Q: What does harmonic transition-state theory on RPBE//rev-vdW-DF2 give for the reaction Ir(C2H5)F5* + H* → IrF5* + C2H6* on the Ir(111) surface (remark: the saddle is only one stage's, and another may be higher; DFT didn't follow the whole path; further bonds break past the saddle)?
A: The common logarithm of the rate constant of the forward reaction in s⁻¹ per site, at 200 °C and unit coverages is -1.8, the common logarithm of the rate constant of the forward reaction in s⁻¹ per site, at 300 °C and unit coverages is 0.8, the common logarithm of the rate constant of the forward reaction in s⁻¹ per site, at 400 °C and unit coverages is 2.5 and the log10 of the reverse rate constant in s⁻¹ at 300 °C, per site at unit coverages is 0.2.

Task: estimate the harmonic transition-state theory on optB88-vdW//rev-vdW-DF2 result for the reaction PF3* → PF2* + F* on Al-terminated RuAl(100) (remark: the same calculation in rev-vdW-DF2 missed its lab check on barriers; an adsorbate has partly split; the saddle has no imaginary mode on a rigid slab).
Answer: log10 of the forward rate constant in s⁻¹ at 200 °C 12.2, log10 of the forward rate constant in s⁻¹ at 300 °C 12.2 and log10 of the forward rate constant in s⁻¹ at 400 °C 12.2

Q: What does harmonic transition-state theory on r2SCAN+rVV10//rev-vdW-DF2 give for the reaction Rh(Me-amd)(CO)2* → Rh(CH3NC(CH3)NCH2)(CO)2* + H* on Rh(111) (Me-amd: N,N'-dimethylacetamidinate) (remark: the same calculation in rev-vdW-DF2 missed its lab check on barriers; the slab's lower magnetic state isn't used)?
A: The log10 of the forward rate constant in s⁻¹ at 200 °C is 6.7, the log10 of the forward rate constant in s⁻¹ at 300 °C is 8.0, the log10 of the forward rate constant in s⁻¹ at 400 °C is 8.9 and the log10 of the probability of reaction per surface impingement from the gas at 300 °C is 0.0.

Q: What does harmonic transition-state theory on rev-vdW-DF2 give for the reaction CHCHCHCH(CH)O* + O* → CHCHCHCH(C)O* + OH* on Mo(111) (remark: this method missed its lab check on barriers)?
A: The common logarithm of the rate constant of the forward reaction in s⁻¹ per site, at 200 °C and unit coverages is 3.1, the common logarithm of the rate constant of the forward reaction in s⁻¹ per site, at 300 °C and unit coverages is 4.9, the common logarithm of the rate constant of the forward reaction in s⁻¹ per site, at 400 °C and unit coverages is 6.1 and the log10 of the reverse rate constant in s⁻¹ at 300 °C, per site at unit coverages is 4.5.

Q: What does harmonic transition-state theory on optB88-vdW//rev-vdW-DF2 give for the breakup of surface-bound SiIN(CH3)2 into surface-bound SiN(CH3)2 and I fragments on (021)-oriented, Si-terminated C49 TiSi2 (crystal axes chosen so that a < c < b) (remark: the same calculation in rev-vdW-DF2 missed its lab check on barriers)?
A: The log10 of the forward rate constant in s⁻¹ at 200 °C is 11.2, the log10 of the forward rate constant in s⁻¹ at 300 °C is 11.7, the log10 of the forward rate constant in s⁻¹ at 400 °C is 12.1 and the log10 of the reverse rate constant in s⁻¹ at 300 °C, per site at unit coverages is 5.2.

Q: What does harmonic transition-state theory on RPBE//rev-vdW-DF2 give for the reaction Ru(MeCp)2* → Ru(MeCp)* + (MeCp)* on Ru(0001) (remark: the saddle is mainly another motion than the bond's breaking; the reactant is unbound in this method, so this means little)?
A: The log10 of the forward rate constant in s⁻¹ at 200 °C is -1.4, the log10 of the forward rate constant in s⁻¹ at 300 °C is 1.1 and the log10 of the forward rate constant in s⁻¹ at 400 °C is 2.9.

Task: estimate the harmonic transition-state theory on rev-vdW-DF2 result for the reaction NiCp(NO)* → Ni(Cp)* + NO* on Al/Ni-terminated NiAl(110) (remark: this method missed its lab check on barriers).
Answer: log10 of the forward rate constant in s⁻¹ at 200 °C 7.1, log10 of the forward rate constant in s⁻¹ at 300 °C 8.2, log10 of the forward rate constant in s⁻¹ at 400 °C 8.9, log10 of the reverse rate constant in s⁻¹ at 300 °C, per site at unit coverages 7.9 and log10 of the probability of reaction per surface impingement from the gas at 300 °C 0.0

Q: What does harmonic transition-state theory on rev-vdW-DF2 give for the reaction MoCl5* + Si* → MoCl4* + SiCl* on Si-terminated hexagonal MoSi2(10-11) (remark: this method missed its lab check on barriers; the surface itself rearranges)?
A: The common logarithm of the rate constant of the forward reaction in s⁻¹ per site, at 200 °C and unit coverages is 1.3, the common logarithm of the rate constant of the forward reaction in s⁻¹ per site, at 300 °C and unit coverages is 3.4, the common logarithm of the rate constant of the forward reaction in s⁻¹ per site, at 400 °C and unit coverages is 4.8 and the log10 of the reverse rate constant in s⁻¹ at 300 °C, per site at unit coverages is -1.4.

Task: estimate the harmonic transition-state theory on rev-vdW-DF2 result for the reaction Cu(dmap)2* → Cu(dmap)* + dmap* on Al-terminated θ-CuAl2(001) precovered with 5.5 CH3 per nm² (1.83 nm² cell, dmap: 1-dimethylamino-2-propoxide) (remark: this method missed its lab check on clean surfaces' barriers; the surface itself rearranges; the layer rearranges into a higher form than its reference, and a lower one may exist; may be too fast, as any rise to the separated fragments isn't counted).
Answer: log10 of the forward rate constant in s⁻¹ at 200 °C 10.6, log10 of the forward rate constant in s⁻¹ at 300 °C 11.0, log10 of the forward rate constant in s⁻¹ at 400 °C 11.2 and log10 of the reactive sticking coefficient at 300 °C, neglecting site blocking by the layer 0.0

Q: What does harmonic transition-state theory on rev-vdW-DF2 give for SiHBr2* → SiBr2* + H* on the Si-terminated NbSi2(10-12) surface (remark: this method missed its lab check on barriers)?
A: The log10 of the forward rate constant in s⁻¹ at 200 °C is 10.8, the log10 of the forward rate constant in s⁻¹ at 300 °C is 11.2, the log10 of the forward rate constant in s⁻¹ at 400 °C is 11.5 and the log10 of the reverse rate constant in s⁻¹ at 300 °C, per site at unit coverages is 8.8.

Task: estimate the harmonic transition-state theory on r2SCAN+rVV10//rev-vdW-DF2 result for *HN(CH3)2 → *N(CH3)2 + *H over W(110) (remark: the same calculation in rev-vdW-DF2 missed its lab check on barriers).
Answer: log10 of the forward rate constant in s⁻¹ at 200 °C 6.6, log10 of the forward rate constant in s⁻¹ at 300 °C 7.8, log10 of the forward rate constant in s⁻¹ at 400 °C 8.7, log10 of the reverse rate constant in s⁻¹ at 300 °C, per site at unit coverages -1.0 and log10 of the probability of reaction per surface impingement from the gas at 300 °C 0.0

Q: What does harmonic transition-state theory on optB88-vdW//rev-vdW-DF2 give for the reaction SiH3OC(CH3)(CHC(CH3)(O))* → acac* + SiH3* on Co/Si-terminated CoSi2(110) (acac: acetylacetonate) (remark: the same calculation in rev-vdW-DF2 missed its lab check on barriers; a lower, chelated state may have been missed; it probably has a faster way to split)?
A: The log10 of the forward rate constant in s⁻¹ at 200 °C is 2.4, the log10 of the forward rate constant in s⁻¹ at 300 °C is 4.1 and the log10 of the forward rate constant in s⁻¹ at 400 °C is 5.3.

Task: estimate the harmonic transition-state theory on r2SCAN+rVV10//rev-vdW-DF2 result for *CH3N(CH3)CH2C(CH3)(O)O → *CH3N(CH3)CHC(CH3)(O)O + *H over Cu(111) (remark: the same calculation in rev-vdW-DF2 missed its lab check on barriers).
Answer: log10 of the forward rate constant in s⁻¹ at 200 °C 4.5, log10 of the forward rate constant in s⁻¹ at 300 °C 6.3, log10 of the forward rate constant in s⁻¹ at 400 °C 7.5 and log10 of the reverse rate constant in s⁻¹ at 300 °C, per site at unit coverages 10.4

Task: estimate the harmonic transition-state theory on rev-vdW-DF2 result for the SiH2F2* → SiHF2* + H* step on the Si-terminated PtSi(011) slab (axes b < a < c) (remark: this method missed its lab check on barriers).
Answer: log10 of the forward rate constant in s⁻¹ at 200 °C 8.5, log10 of the forward rate constant in s⁻¹ at 300 °C 9.0, log10 of the forward rate constant in s⁻¹ at 400 °C 9.4, log10 of the reverse rate constant in s⁻¹ at 300 °C, per site at unit coverages -0.7 and log10 of the probability of reaction per surface impingement from the gas at 300 °C -4.3

Task: estimate the harmonic transition-state theory on r2SCAN+rVV10//rev-vdW-DF2 result for the reaction SiHI* → SiI* + H* on Si-terminated ZrSi2(021) (axes c < a < b) (remark: the same calculation in rev-vdW-DF2 missed its lab check on barriers).
Answer: log10 of the forward rate constant in s⁻¹ at 200 °C 10.5, log10 of the forward rate constant in s⁻¹ at 300 °C 10.9, log10 of the forward rate constant in s⁻¹ at 400 °C 11.2 and log10 of the reverse rate constant in s⁻¹ at 300 °C, per site at unit coverages 5.1

Task: estimate the harmonic transition-state theory on RPBE//rev-vdW-DF2 result for the reaction Ti(N(CH3)2)2(NH)Cl* → Ti(N(CH3)2)2(HCl)N* on N/Ti-terminated TiN(100) (remark: probably too high; no saddle, and the path may rise further).
Answer: log10 of the forward rate constant in s⁻¹ at 200 °C -33.5, log10 of the forward rate constant in s⁻¹ at 300 °C -24.8 and log10 of the forward rate constant in s⁻¹ at 400 °C -18.7

Q: What does harmonic transition-state theory on RPBE//rev-vdW-DF2 give for Co(CH2CHCH2)(CO)2* dissociation into Co(CO)2* and CH2CHCH2* on the Co/Si-terminated CoSi(100) surface?
A: The log10 of the forward rate constant in s⁻¹ at 200 °C is 7.9, the log10 of the forward rate constant in s⁻¹ at 300 °C is 8.8, the log10 of the forward rate constant in s⁻¹ at 400 °C is 9.5 and the log10 of the reverse rate constant in s⁻¹ at 300 °C, per site at unit coverages is 4.1.

Task: estimate the harmonic transition-state theory on optB88-vdW//rev-vdW-DF2 result for the reaction RhF5* + AlH3F* → RhHF5* + AlH2F* on Al/Rh-terminated RhAl(110) (remark: the same calculation in rev-vdW-DF2 missed its lab check on barriers; only an estimate, as no saddle converged; further bonds break past the saddle).
Answer: common logarithm of the rate constant of the forward reaction in s⁻¹ per site, at 200 °C and unit coverages -3.7, common logarithm of the rate constant of the forward reaction in s⁻¹ per site, at 300 °C and unit coverages -0.8 and common logarithm of the rate constant of the forward reaction in s⁻¹ per site, at 400 °C and unit coverages 1.3

Q: What does harmonic transition-state theory on r2SCAN+rVV10//rev-vdW-DF2 give for the reaction Pt(MeCp)(CH3)* → Pt(CH3)* + (MeCp)* on Pt(111) (remark: the same calculation in rev-vdW-DF2 missed its lab check on barriers)?
A: The log10 of the forward rate constant in s⁻¹ at 200 °C is 8.2, the log10 of the forward rate constant in s⁻¹ at 300 °C is 9.1, the log10 of the forward rate constant in s⁻¹ at 400 °C is 9.8 and the log10 of the reverse rate constant in s⁻¹ at 300 °C, per site at unit coverages is 6.9.

Q: What does harmonic transition-state theory on RPBE//rev-vdW-DF2 give for the reaction Ni(acac)2* → Ni(acac)* + acac* on Ni/Si-terminated NiSi(111) precovered with 1.3 acac per nm² (1.54 nm² cell, acac: acetylacetonate) (remark: the saddle has no imaginary mode on a rigid slab; may be too fast, as any rise to the separated fragments isn't counted; DFT didn't follow the whole path; the reactant is unbound in this method, so this means little)?
A: The log10 of the forward rate constant in s⁻¹ at 200 °C is 11.4, the log10 of the forward rate constant in s⁻¹ at 300 °C is 11.5 and the log10 of the forward rate constant in s⁻¹ at 400 °C is 11.6.

Task: estimate the harmonic transition-state theory on optB88-vdW//rev-vdW-DF2 result for SiFI3* dissociation to SiFI2* + I* over the Ru/Si-terminated CsCl-type RuSi(110) slab (remark: the same calculation in rev-vdW-DF2 missed its lab check on barriers; the saddle is mainly another motion than the bond's breaking).
Answer: log10 of the forward rate constant in s⁻¹ at 200 °C 12.0, log10 of the forward rate constant in s⁻¹ at 300 °C 12.1, log10 of the forward rate constant in s⁻¹ at 400 °C 12.2, log10 of the reverse rate constant in s⁻¹ at 300 °C, per site at unit coverages -4.9 and log10 of the probability of reaction per surface impingement from the gas at 300 °C 0.0